Simulation summary

r2SCAN meta-GGA predicts that interstitial B at the metastable form of the coincidence interface of Si-terminated NiSi2(111) with N-terminated TiN(111) (one solute per 0.88 nm² of interface, lattice-matched at 7:12 surface cells with a 10.9° twist, mismatch strain of -2.8% and -2.8% taken up by TiN) (remark: not checked against measurements; an idealized interface, with no sites tried inside the TiN; the clean interface may be only metastable; the conductor would break within itself first; the fracture surfaces are metastable) has an energy to move a solute from an interstitial site in bulk NiSi2 to the NiSi2 fracture surface (negative if bound) of -3.29 eV.